First-principles data

compound & symmetry & method & volume [Å³ per atom] \\
\hline
orthorhombic Cd$_{2}$F$_{6}$Zn & Immm, no. 71 & DFT (LDA) & 11.8 \\